Crystal & Space group & Case & Method & Remark & Result & experiment \\
\hline
Li2CuVSe4 & P-42m & - & HSE06 & - & calculated min. direct gap 2.28 eV & - \\
V2WO6 & P321 & - & r2SCAN+U & - & G 86 GPa; Young's modulus E 225 GPa & - \\
Ti$_{5}$Sn$_{2}$H$_{8}$ & P4/mmm & - & r2SCAN & - & mass density 5.28 g/cm^3; E$_{hull}$ (compound itself excluded from the hull) 21 meV per atom; cohesive energy 3.70 eV/atom; total density of states (TDOS) at E$_{F}$ 0.37 per eV per atom & - \\
Sr8As5Br & I-4 & - & HSE06 & - & smallest vertical energy difference, up to 5 eV, between the electron band and the next band near the conduction band edge in HSE06 0.35 eV; larger of the electron and hole density-of-states effective masses (HSE06) 0.65 m_e & - \\
Ca$_{2}$Ru$_{2}$O$_{7}$ & P2$_{1}$ & - & r2SCAN & - & V/N 11.9 A^3/atom & - \\
Mg$_{4}$Nb$_{2}$WO$_{12}$ & R-3 & - & HSE06 & - & calculated min. direct gap 4.56 eV; calculated electronic band gap E$_{g}$ with SOC included 4.40 eV & - \\
trigonal Mg$_{3}$Sb$_{2}$ & - & temperature: 900, bands: hse06, carriers: holes, doping: 19 & r2SCAN's bands fitted to HSE06's (with spin-orbit coupling) & - & HSE06 band gap of the underlying bands, including spin–orbit coupling 0.48 eV & - \\
Heusler Co$_{2}$ZrSn & - & - & r2SCAN & - & mass density 8.87 g/cm^3; E$_{hull}$ (compound itself excluded from the hull) -39 meV per atom; cohesive energy 5.00 eV/atom; total density of states (TDOS) at E$_{F}$ 0.19 per eV per atom & density = 8.99 g/cm³ (AlCu2Mn type, X-ray density) \\
AlSF(114) surface & I-4m2 & - & r2SCAN & - & surface energy σ 0.57 J/m2 & - \\
Sr$_{2}$Y$_{4}$Bi$_{3}$O$_{4}$Te & P4/mmm & - & r2SCAN & - & formation enthalpy -2.48 eV/atom & - \\
PtB(10-10) surface & P-3m1 & - & r2SCAN & - & surface energy σ 1.63 J/m2 & - \\
RhAsSe & Pca2$_{1}$ & - & r2SCAN+rVV10 & - & G 93 GPa; Young's modulus E 231 GPa & - \\
MnFeNi$_{6}$ & I4/mmm & - & PBEsol & - & mean spin polarization of the phonon-limited electrical conductivity 81 %; highest spin polarisation of the phonon-limited conductivity along any direction 83 %; unsigned mean current spin polarisation with phonon scattering alone 81 %; minimum eigenvalue of the electron-phonon resistivity tensor ρ$_{e}$-ph at 300 K 3.61 μΩ cm & - \\
HfSn(BO$_{3}$)$_{2}$ & R-3 & - & HSE06, of the electrons alone, at long wavelengths & - & refractive index anisotropy (Δn) 0.081; refractive index (RI) 1.967 & - \\
Cr$_{4}$AlB$_{4}$ & Immm & - & r2SCAN & - & magnetic moment per atom 0.00 μ_B/atom & - \\
Cs4AgBr2Cl & P4/mmm & - & r2SCAN & - & calculated band gap E$_{g}$ 2.20 eV & - \\
cuprite (Cu$_{2}$O) & - & (111) surface plane & r2SCAN & - & surface energy σ 0.83 J/m2 & - \\
CdSe & Pa-3 & - & HSE06 & - & formation enthalpy -0.66 eV/atom & CdSe (α, P63mc): formation enthalpy = -143.8 kJ/mol, or -0.7452 eV/atom (298.15 K, second law evaluation, transpiration vapour pressure) \\
Cu2GaAl2 & P-3m1 & - & r2SCAN & - & V/N 14.6 A^3/atom & - \\
BaMo2O7 & Pa-3 & - & r2SCAN & - & bulk elastic modulus 26 GPa & - \\
Sc$_{2}$HfN$_{3}$ & P-3m1 & - & r2SCAN & - & bulk elastic modulus 232 GPa & - \\
Sr3NdGe4O12 & Im-3m & - & r2SCAN+rVV10 & - & minimum ħω_p over polarizations 3.44 eV; ratio of the two largest principal plasma energies (smaller/larger) 1; solar absorptance of a flat surface 59 %; visible light transmittance of a film 10 nm thick 98 %; localized surface plasmon resonance quality factor −ε$_{1}$/ε$_{2}$ at 633 nm 0.00; R at 633 nm 0.00 % & - \\
Ca$_{3}$SnO$_{2}$ & P6$_{3}$/mmc & - & r2SCAN & - & formation enthalpy -2.27 eV/atom & - \\
Zn$_{4}$In$_{2}$As$_{3}$I$_{5}$(011) surface & Amm2 & - & r2SCAN+rVV10 & may be polar & surface energy σ 0.37 J/m2 & - \\